| crystal | case | method | remark | minimum Ru-Ru bond length between adsorbate and surface [Å] | shortest C–Ru bond length between adsorbate and surface [Å] | shortest O–Ru bond length between adsorbate and surface [Å] | shortest H–Ru bond length between adsorbate and surface [Å] | d_max(C-C) within the adsorbate [Å] | maximum C–O bond distance in the adsorbate [Å] |
|---|---|---|---|---|---|---|---|---|---|
| Ru(CH3C(O)CHC(CH2)O)(acac)2 adsorbed on Ru(0001) | acac: acetylacetonate | rev-vdW-DF2 | close to its periodic image, so may depend on the cell's size | 2.41 | 2.18 | 2.05 | 1.90 | 1.51 | 1.34 |